DFT results

Task: estimate the hybrid DFT (HSE06) result for Mo1 Nb2 P4 Ta1 in P3m1, trigonal (with the lattice vectors of TaW2MoP4).
Answer: near-Fermi-level density of states (DOS, window half-width ≈ 0.2 eV) 0.248 states/eV per atom

Q: What does DFT (r2SCAN) give for Fe2 Ru1 Zn3 in P4/mmm, tetragonal (with the lattice vectors of Fe2RuAl3) (remark: doubtful: it relaxed to a cell whose proportions differ from the given one's by over 8%)?
A: The near-Fermi-level density of states (DOS, window half-width ≈ 0.2 eV) is 0.534 states/eV per atom, the DOS spin polarization near EF is -54.25 % and the maximum local spin moment is 2.871 μB.

Q: What does DFT (PBEsol) give for As1 C1 Hf1 Ti1 in P63mc, hexagonal?
A: The near-Fermi-level density of states (DOS, window half-width ≈ 0.2 eV) is 0.625 states/eV per atom, the G_VRH is 80.95 GPa, the E_Hill is 211.0 GPa, the elastic modulus C11 is 233.2 GPa, the elastic modulus C12 is 146.6 GPa and the elastic modulus C13 is 138.8 GPa.

Task: estimate the PBEsol+SOC result for Co1 Ge1 Ir1 Mn1 in F-43m, cubic (at 12 GPa).
Answer: near-Fermi-level density of states (DOS, window half-width ≈ 0.2 eV) 0.294 states/eV per atom, maximum local spin moment 3.233 μB and largest orbital moment magnitude on any atom 0.056 μB